{"compound": "Al substituting for Si at the Σ5 (310)[001] symmetric tilt grain boundary in fluorite NiSi2", "system": "substituting on the most compressed Si site, one solute atom per 0.92 nm²", "method": "r²SCAN", "remark": "not checked against measurements", "E_seg vs. substitutional solute in bulk NiSi₂ (E_seg < 0: segregation favored) [eV]": 0.28}